Computed values

DFT (PBEsol) run on Sn3CGe2 [#156] finished: energy of formation = 0.49 eV/atom
DFT (r2SCAN) run on BaCaHf2O6 [#123] (remark: doubtful: it includes the strain energy of another functional's geometry) finished: energy of formation = -3.65 eV/atom
TPSS run on Ni4GeSi3 [#146] (remark: doubtful: it includes the strain energy of another functional's geometry) finished: energy of formation = -0.38 eV/atom
DFT (PBE) run on Ti2AgIn [#99] (remark: doubtful: it includes the strain energy of another functional's geometry) finished: energy of formation = 0.04 eV/atom
DFT (PBE) run on Sr2TiFeO6 [#123] (remark: doubtful: it includes the strain energy of another functional's geometry) finished: energy of formation = -2.56 eV/atom
MACE-MPA-0 (machine-learned potential) run on GeBiGaS4 [R3m] (remark: doubtful: it includes the strain energy of another functional's geometry) finished: energy of formation = -0.32 eV/atom
DFT (PBE) run on MgZn2O3 [#9] finished: energy of formation = -1.84 eV/atom
DFT (r2SCAN) run on ZnCd3S4 [#6], P1 order with 42% unlike pairs finished: energy of formation = -0.83 eV/atom
DFT (PBE) run on AuZn3 [Pm-3m] finished: energy of formation = -0.11 eV/atom; vs experiment: AuZn3 (Pm-3n): formation enthalpy -93.8 kJ/mol (298 K)
MACE-MPA-0 (machine-learned potential) run on MnCuAl2 [P4/mmm] finished: energy of formation = -0.25 eV/atom
MACE-MPA-0+D3(BJ) (machine-learned potential) run on MgZnHf2O6 [#146] finished: energy of formation = -3.11 eV/atom
SevenNet-l3i5 (machine-learned potential) run on Pt2SSe3 [#11] (remark: doubtful: it includes the strain energy of another functional's geometry) finished: energy of formation = -0.37 eV/atom